[r2SCAN] fcc Ir Σ11 (113)[1-10] symmetric tilt grain boundary containing Hf solute, substituting on the most compressed Ir site, one solute atom per 0.86 nm² (remark: this method missed its lab check): energy of the segregated solute minus that of the solute on a substitutional site in bulk Ir = 0.07 eV